First-principles data

silver antimony telluride (AgSbTe2) (space group P-3m1, no. 164) by DFT-HSE06 → density of states within about 0.4 eV of the Fermi energy 0.421 states/eV per atom
ZrHf3C3N (space group Cm, no. 8), neutral C vacancy (V_C) (site 3 of 6), 48-atom supercell, referenced to the pure elements by MS0 (remark: doubtful: it includes the strain energy of another functional's geometry) → formation energy E_f 1.64 eV
TlLuPo2 (space group R-3m, no. 166) by HSE12s → computed Eg (direct) 1.177 eV
Ca3Pd4Al4 (space group I-42m), Pt substituting for Pd, 1 in 12 by DFT-HSE06 → density of states within about 0.4 eV of the Fermi energy 0.407 states/eV per atom